DFT results

| Formula | Symmetry | Case | Theory | Result |
|---|---|---|---|---|
| (11-20)-oriented ordered Hf0.5Zr0.5 surface | P-6m2, hexagonal | slab thickness = 16.1 Å | r²SCAN+rVV10 | density of states within about 0.2 eV of the Fermi level 0.732 states/eV per atom |
| (110)-oriented full-Heusler MnCo2Si surface | - | slab thickness = 3.9 Å | DFT-PBEsol | density of states within about 0.2 eV of the Fermi level 0.893 states/eV per atom; spin polarisation near the Fermi level 8.29 %; largest spin moment on one atom 3.287 μB |
| MnP-type NiSi | Pnma | (100) surface, 7.6 Å film | AM05 | density of states within about 0.2 eV of the Fermi level 0.560 states/eV per atom |
| (010)-oriented TiPtNiAl3 surface | Amm2, orthorhombic | slab thickness = 5.8 Å | DFT-PBE | density of states within about 0.2 eV of the Fermi level 0.606 states/eV per atom |